{"formula": "Al_Hf–V_O pair at the 180° domain wall lying in the (100) plane of the polar o-phase (Pca2₁) of HfO2", "case": "tetragonal mode preserved across the wall, polar layers in registry, charge state +1, defect pair at (0, 0, 0) and (0.25, -0.25, 0.25) in the nonpolar parent cell, 3-fold coordinated O site, one pair per 51 Å² of wall, wall motion with O remaining inside its cation tetrahedron", "xc": "LDA on r2SCAN+rVV10 geometries", "remark": "not checked against measurements; the wall slides freely from some places; the fixed cell favours places midway through a step; depends on the cell's width; a well on the path isn't counted; uncorrected for its images' field, which can attract the wall", "overall DW propagation barrier across the defect site (easier direction) [eV]": 0.566, "overall energy barrier for the domain wall to pass the defect, harder direction [eV]": 1.282}